DFT results

Formula; Space group; Functional; Remark; Enthalpy of formation [eV/atom]
orthorhombic AgLiS2; Pnnm; PBEsol; -; -0.43
orthorhombic SiGe7; Amm2; rev-vdW-DF2; -; 0.02
RuCo3; Pm-3m; r²SCAN; doubtful: it includes the strain energy of another functional's geometry; 0.13
monoclinic Bi2Mg2Li3; C2/m; vdW-DF; -; -0.15